wurtzite AlN (P63mc), Sc on Al's site next to interstitial N, charge +1, Cs symmetry | r²SCAN | d(N–N) at the defect 1.258 Å | total spin magnetic moment 2 Bohr magnetons